formula  space group  functional  result
Mn4Co4Si3Ge  Pm  PBEsol  formation energy -0.42 eV/atom
Ni₅SiSeS  Cmcm, No. 63  r²SCAN+D3(BJ)  volume 13.3 Å³/atom